DFT results

| Compound | Space group | Case | Method | Remark | Result |
|---|---|---|---|---|---|
| Al(CH₃)₂Cl* → Al(CH₃)₂* + Cl* step on RuAl(100) with Al termination and 2.5 EtCp per nm² preadsorbed | - | slab cell with a surface area of 1.61 nm² | r²SCAN+rVV10//rev-vdW-DF2 | the same calculation in rev-vdW-DF2 missed its lab check on clean surfaces' barriers; the saddle has no imaginary mode on a rigid slab; the layer rearranges into a higher form than its reference, and a lower one may exist; the search may have missed a lower arrangement of the layer; any barrier to entering the layer is left out | apparent activation barrier, referenced to the gas-phase reactant -0.40 eV |
| indium gallium zinc oxide | #10 | (Hᵢ + N_O) complex, cations ordered, O site, first shell of 2 Ga + 2 Zn with mean distance 2.03 Å, m_tot = 1 μB at q = +1 and 0 μB at q = 0, metastable (not lowest-energy) state at q = +1 | HSE06 | one charge is never the lowest (negative U); the pair isn't bound at some charges; from an extrapolated curve; such barriers missed their lab check, and real ones can be far lower | Marcus barrier for electron capture in charge state +1 1.67 eV; hole capture barrier from Marcus theory (initial charge state 0) 0.08 eV |